{"compound": "isolated slab with 8 metal-atom layers built from bulk ferroelectric Pca21 Hf₀.₅Zr₀.₅O₂ in the (011) orientation", "system": "each surface loses 1 O per 37 Å² cell and gains 2 Cl per atom lost, polar direction c, Hf and Zr ordered in alternate layers, face polarities refer to the film as cut", "method": "PBEsol on r²SCAN+rVV10 geometries", "remark": "not checked against measurements; the film left that phase as it relaxed, and what it became depends on the search", "surface excess energy per unit area, averaged over the top and bottom surfaces and referenced to the crystal and free HCl and H₂O at 0 K [J/m2]": 0.659, "relative energy (references: monoclinic P21/c bulk, free HCl and free H₂O, 0 K) [meV per cation]": 247.9, "vacuum level (VL) offset of the +P face with respect to the −P face [eV]": -0.06}
{"compound": "near-interface Si dangling bond with three N back-bonds at Si₃N₄ on both polar faces of GaN", "system": "5.1 Å into the amorphous Si3N4 from interface 2, the N face, (000-1), of GaN against Si3N4, total charge 0, reaction: Si• + NH3 → Si-NH2 + H", "method": "HISS", "remark": "one path at one site in one model; the bonds that change differ from those named; the released atom ends up bonded, not free; a carrier stays in the bands, so the reacting atoms have another charge; not checked against measurements", "E_a (forward) [eV]": 0.92, "reverse activation energy [eV]": 0.93, "E_FS − E_IS [eV]": -0.01}
{"compound": "the reaction CH3CH(CH3)NCHCNC(CH2)CH3* + O* → CH3CH(CH3)NCHCNC(CH2)CH2* + OH* on Ni(111)", "method": "RPBE//rev-vdW-DF2", "remark": "the barrier may be too low, as DFT didn't follow the whole path", "reaction barrier referenced to the separately adsorbed reactants [eV]": 1.32}
{"compound": "interstitial H near the interface between nitrided SiO₂ and the polar faces of 4H-SiC", "system": "1.2 Å into the amorphous SiO2 from interface 2, the C face, (000-1), of 4H-SiC against nitrided SiO2, bonded to 1 N at charge +1, bonded to 1 O at charge -1, Fermi level at the VBM of 4H-SiC, against H2 molecules", "method": "DFT-HSE06", "remark": "one site in one model; the H stays a proton, with its electrons on the stack's own atoms; not checked against measurements", "E_f (q = 0) [eV]": 0.76, "E_f (q = -1) [eV]": 2.62}
{"compound": "isolated neutral Fe–Ir atom pair", "system": "lowest-energy state found, classical scattering from the repulsive branch, as a function of c.m. collision energy", "method": "scalar-relativistic ωB97M-V", "remark": "not checked against measurements", "momentum-transfer cross section at 100 eV [Å²]": 4.00, "momentum-transfer cross section at 300 eV [Å²]": 2.67, "momentum-transfer cross section at 1000 eV [Å²]": 1.57, "momentum-transfer cross section at 3000 eV [Å²]": 0.877}
{"compound": "gas-phase dissociative electron attachment e⁻ + ZnMe(NEtMe) → Zn(NEtMe)⁻ + CH3", "method": "PBE0-D3(BJ)//ωB97X-D3(BJ)", "remark": "not checked against measurements", "thermochemical threshold E_th(0 K) [eV]": 1.86}
{"compound": "Co(CH₂CHCH₂)(CO)₃ + SiH₃N(CH₃)₂ → Co(N(CH₃)₂)(CO)₃ + SiH₃CH₂CHCH₂ (ligand exchange, gas phase)", "method": "PBE0-D3(BJ)//ωB97X-D3(BJ)", "remark": "not checked against measurements", "enthalpy barrier at 298 K with respect to the free reactants on the triplet potential energy surface [kJ mol⁻¹]": 178.5}
{"compound": "clean Si(100)-p(2×2) surface with buckled dimers", "system": "etch step CH2F2(g) → CH2F (on 1 Si) + F (on 1 Si) (CH2F2 breaking its C-F bond), 1.18 nm² surface cell", "method": "RPBE//r²SCAN+rVV10", "remark": "not checked against measurements", "E_act (adsorbed reactants → TS) [eV]": 0.34, "relative TS energy (separated reactants = 0) [eV]": 0.55, "reverse activation energy [eV]": 3.01, "effective barrier (largest energy rise from an earlier to a later state along the pathway) [eV]": 0.55}
{"compound": "AuTe₂I", "space_group": "Pmma", "system": "r2SCAN-relaxed structure, b < c < a", "method": "DFT-r2SCAN", "remark": "without dispersion, so weakly bound layers or chains may lie too far apart; its Fermi surface is small, so slight doping could change this greatly", "⟨v_F⟩ [×10⁵ m/s]": 3.99}
{"compound": "a-In-Zn-O (cation ratio In:Zn = 1:1)", "system": "O atom (bonded to 2 In and 2 Zn; to 2 In and 3 Zn without the defect; 3.38 Å from the defect) at an O vacancy (charge +2; the missing O was bonded to 1 In and 3 Zn; nearest metals Zn at 2.0 Å, Zn at 2.2 Å, Zn at 2.5 Å, In at 2.6 Å and Zn at 3.4 Å)", "method": "LAK on r²SCAN geometries", "remark": "such values missed their lab check; a learned potential made the glass", "¹⁷O C_Q [MHz]": -1.82}
{"compound": "benzotriazole adsorbed on amorphous SiO2 with 4.1 OH per nm²", "system": "coverage 0.69 per nm², intact", "method": "r²SCAN+rVV10", "remark": "one small patch, and a learned potential made the glass; the surface is metastable, as it has a lower form", "surface deformation energy [eV]": 0.24, "adsorbate contribution to the deformation energy [eV]": 0.03, "interaction energy of adsorbate and substrate frozen in their adsorbed geometries [eV]": -1.71, "nonlocal vdW term of the adsorption energy [eV]": -0.54}
{"compound": "polar orthorhombic (Pca21) HfO2 with Si on 6.25% of the cation sites", "system": "(001) film at -2% biaxial strain, one quasi-random Hf30Si2O64 cell, uniform polarization reversal with oxygen crossing the cation planes, through Pbcm", "method": "HSE06 on r²SCAN+rVV10 geometries", "computed E_g (at the transition state) [eV]": 5.7}
{"compound": "a-MoO₃ surface (4.1 OH nm⁻²) representing the native oxide of molybdenum", "system": "reaction Mo(NtBu)2(NMe2)2 → Mo(NtBu)2(NMe2)* + NMe2* (Mo(NtBu)2(NMe2)2 = bis(tert-butylimido)bis(dimethylamido)molybdenum), 10 Pa gas pressure, 1.46 nm² cell", "method": "transition-state theory on HSE06-D3(BJ)//r²SCAN+rVV10", "remark": "r2SCAN+rVV10 missed its lab check on sticking probabilities; an electron probably moves on adsorption; from a constrained structure, not a true saddle; one patch of a glass that a learned potential made; the adsorbed molecule is an ion; with estimated vibrations", "log10 of the first-order rate constant for reaction of the adsorbed species, in s⁻¹, at 250 °C": -1.6}
{"compound": "bare W(110)", "system": "reaction SiMe3Cl → SiMe3* + Cl* (SiMe3Cl = chlorotrimethylsilane), 1.13 nm² cell", "method": "optB88-vdW//r²SCAN+rVV10", "remark": "not checked against measurements", "reaction energy to the adsorbed products relative to the separated reactants (annealed surface) [eV]": -1.98}
{"compound": "Ba-doped monoclinic Hf₀.₅Zr₀.₅O₂ (P21/c) with Ba on 9.38% of cation sites and charge-compensating vacancies on 4.69% of O sites", "system": "cell and ions relaxed to zero stress, single Zr₁₅Hf₁₄Ba₃O₆₁ SQS cell", "method": "r²SCAN+rVV10", "average QTAIM atomic charge of Ba [e]": 1.55, "average QTAIM atomic charge of Hf [e]": 2.71, "average QTAIM atomic charge of Zr [e]": 2.67, "average QTAIM atomic charge of O [e]": -1.35}
{"compound": "co-substituted B/Sc pair on two Al sites at the 180° ferroelectric domain wall parallel to (21-30) in wurtzite AlN", "system": "IDB* wall with one kink per 2.5 unit cells, moving by kink propagation, q = 0, defect sites (0.333, 0.667, 0) and (-0.333, 0.333, -0.5) in the non-polar parent cell, wall area per defect 82 Å²", "method": "HSE06 on r²SCAN+rVV10 geometries", "remark": "not checked against measurements", "E_b to the domain wall (positive if attractive) [eV]": 0.158, "magnitude of the defect energy difference between the two domains [eV]": 0.091}
{"compound": "cation-codoped polar orthorhombic HfO₂ containing Al (6.25% of cation sites) and Ta (6.25% of cation sites)", "system": "cell and ions relaxed to zero stress, single Hf₂₈Al₂Ta₂O₆₄ SQS cell", "method": "DFT-HSE06", "remark": "not checked against measurements", "lattice constant a [angstrom]": 5.256, "b-axis lattice parameter [angstrom]": 4.993, "lattice constant c [angstrom]": 5.038}
{"compound": "D019 Al3Y", "space_group": "P63/mmc", "system": "(11-20) top surface, current along [0001], single crystal with fully diffuse surfaces", "method": "r²SCAN + a Boltzmann size-effect model", "remark": "not checked against measurements; its bulk resistivity comes from a calculation that missed its lab check", "295 K resistivity of a square nanowire, 5 nm × 5 nm cross-section [micro-ohm cm]": 19.0, "295 K resistivity of a square nanowire, 10 nm × 10 nm cross-section [micro-ohm cm]": 14.5, "295 K resistivity of a square nanowire, 20 nm × 20 nm cross-section [micro-ohm cm]": 12.0}
{"compound": "HCl adsorbed on the clean NiAl(110) surface", "system": "undissociated, 1.08 molecules/nm²", "method": "r²SCAN+rVV10", "surface deformation energy [eV]": 0.00, "adsorbate contribution to the deformation energy [eV]": 0.01, "interaction energy of adsorbate and substrate frozen in their adsorbed geometries [eV]": -0.25, "nonlocal vdW term of the adsorption energy [eV]": -0.10, "ΔZPE_ads [eV]": 0.00, "highest harmonic wavenumber of the adsorbate [cm⁻¹]": 2538}
{"compound": "the intermediate in the aqueous cleavage of the Si-O bond of Si(NHSiH3)(OSiH3)(OH)-OSiH3 (a cluster model of silicon oxynitride) by F⁻", "system": "3 further explicit waters, etchant at 1 mol/L, associative path; at this point: adduct", "method": "ωB97M-V/SMD//B3LYP-D4", "WBI of the Si–O bond to the leaving group": 0.51, "partial charge on the central Si from IAO population analysis [e]": 1.85, "IAO charge on the leaving O [e]": -1.02, "Wiberg bond index of the newly formed Si–F bond": 0.47}
{"compound": "6-atom Mo nanocluster on adsorbate-free beta-Mo₂N(001)", "system": "lowest-energy 3D or upright configuration", "method": "DFT-PBEsol", "shortest Mo-Mo distance in the cluster [angstrom]": 2.38, "nearest-neighbour distance to surface N [angstrom]": 2.03, "net Bader charge of the cluster [e]": 0.48, "μ_spin(cluster), Hirshfeld [μ_B]": 0.0, "cluster–substrate binding energy excluding the relaxation of the detached cluster (positive = bound) [eV]": 17.67}
{"compound": "the aqueous cleavage of the Si-Si bond of Si(SiH3)(OH)2-SiH3 (a cluster model of silicon) by water (helped by NH3)", "system": "3 further explicit waters, etchant at 1 mol/L, associative path", "method": "r²SCAN-D4/SMD//B3LYP-D4", "remark": "this method missed its lab check; the change with temperature is unreliable", "common logarithm of the transition-state theory (TST) rate per bond per second in 1 molar etchant at 80 °C": 4.7}
{"compound": "zinc-blende ZnS", "space_group": "F-43m", "system": "complex formed by an O-on-S substitution and a S monovacancy, in the energetically most favorable arrangement on its migration route", "method": "DFT-PBEsol", "remark": "not checked against measurements", "minimum eigenvalue of the elastic dipole tensor P(q = +2), electron chemical potential at the VBM (positive for a defect that expands the host) [eV]": 0.4, "intermediate principal component of the defect elastic dipole in charge state +2, Fermi energy at the valence-band maximum, positive for a defect that expands the host [eV]": 0.7, "largest principal value of the elastic dipole tensor in charge state +2 with the Fermi level at the VBM (positive for lattice expansion) [eV]": 3.5}
{"compound": "low-density a-InGaZnO₄ (ρ = 5.24 g/cm³)", "system": "In atom (bonded to 6 O; 3.08 Å from the defect) at interstitial H (charge +1; as a hydroxyl; nearest metals Ga at 2.4 Å, Zn at 2.4 Å, In at 3.1 Å, Ga at 3.3 Å and Ga at 3.3 Å)", "method": "DFT-r2SCAN", "remark": "not checked against measurements; a learned potential made the glass; without the cell's charged background, about 0.2 eV higher per unit of positive charge; with the core hole its sign may differ", "initial-state In 1s core-level binding energy shift relative to the In average in the defect-free film [eV]": -0.09, "initial-state indium 1s core-electron binding energy minus that of the same atom without the defect [eV]": 0.07}